{"formula": "clean GaAs(110) slab", "case": "surface As atom (bonded to 3 Ga, and to Ti of the adsorbate; 0.3 Å below the adsorbate-free surface's top heavy atom) beside the adsorbed product of the step TiCl4 → TiCl3* + Cl*, coverage 0.74 × 10¹⁴ cm⁻²", "xc": "PBEsol ΔSCF on r2SCAN+rVV10 geometries", "remark": "its lab check passed, but had no case like this; the product may have lower forms", "ΔBE(As 3d5/2) vs. the substrate peak [eV]": 0.20}